{"compound": "bare Si(100), with buckled dimers (p(2×2))", "system": "gain peak (mostly the antisymmetric N-C stretch of CH3 bonded to N; the higher in wavenumber of 2 such) in the infrared difference spectrum (after less before, reacting groups only, field normal to the surface, 20 cm-1 line width) of the step HfCp(NMe2)3 → Hf(C5H5)(NMe2)2* + NMe2*, 1.2 nm² cell", "method": "r²SCAN+rVV10", "remark": "not checked against measurements; the product may have lower forms", "infrared intensity gained (per cell, as that of one line of the same height) [km/mol]": 2.9}
{"compound": "β-Si3N4(0001) with NH2 and NH coverages of 6.0 and 6.0 nm⁻²", "system": "gain peak (mostly the bend of NH bonded to two Si; the higher in wavenumber of 2 such) in the infrared difference spectrum (after less before, reacting groups only, field normal to the surface, 20 cm-1 line width) of the step Ru(dmbd)(CO)3 → Ru(dmbd)(CO)2* + CO (dmbd = 2,3-dimethylbutadiene), 1.5 nm² cell", "method": "r²SCAN+rVV10", "remark": "not checked against measurements; the product may have lower forms", "infrared intensity gained (per cell, as that of one line of the same height) [km/mol]": 12}
{"compound": "hydroxylated α-cristobalite SiO2(101) (single silanols, 4.9 OH/nm²)", "system": "gain peak (mostly the O-H stretch of OH bonded to B and Hf) in the infrared difference spectrum (after less before, reacting groups only, field normal to the surface, 20 cm-1 line width) of the step B-O-H* + HfCl4 → B-O-HfCl3* + HCl (earlier: BCl3 binds at O-H and loses Cl as HCl, then H2O replaces the grafted group's Cl with OH, releasing HCl (twice)), 1.6 nm² cell", "method": "r²SCAN+rVV10", "remark": "not checked against measurements; the product may have lower forms", "infrared intensity gained (per cell, as that of one line of the same height) [km/mol]": 17}
{"compound": "aminated m-HfO2(001) (bridging NH2: 3.8 nm⁻², bridging OH: 3.8 nm⁻²)", "system": "gain peak (mostly the antisymmetric deformation of CH3 bonded to Si) in the infrared difference spectrum (after less before, reacting groups only, field normal to the surface, 20 cm-1 line width) of the step N-H* + SiMe3(NMe2) → N-SiMe3* + HNMe2, 1.1 nm² cell", "method": "r²SCAN+rVV10", "remark": "not checked against measurements; the product may have lower forms", "infrared intensity gained (per cell, as that of one line of the same height) [km/mol]": 5.3}
{"compound": "Ge(100)-(2×1), with one H on each dimer atom", "system": "gain peak (mostly the symmetric C-H stretch of CH3 bonded to N; the higher in wavenumber of 2 such) in the infrared difference spectrum (after less before, reacting groups only, field normal to the surface, 20 cm-1 line width) of the step Ge-H* + Hf(NMe2)4 → Ge-Hf(NMe2)3* + HNMe2, 1.3 nm² cell", "method": "r²SCAN+rVV10", "remark": "not checked against measurements; the product may have lower forms", "infrared intensity gained (per cell, as that of one line of the same height) [km/mol]": 69}